DFT results

Crystal	System	Functional	Remark	Infrared intensity I⊥ (per cell, field perpendicular to the surface plane) [km/mol]
amorphous SiO2 with a surface OH density of 4.1 nm⁻²	band of the O-H stretch of weakly hydrogen-bonded OH bonded to Si (2 modes per cell) at the reacting site before the step O-H* + O-HfBr3* → (O)2HfBr2* + HBr (earlier: HfBr4 binds at O-H and loses Br as HBr), 1.5 nm² per periodic cell	rev-vdW-DF2	not checked against measurements; one small patch, and a learned potential made the glass	260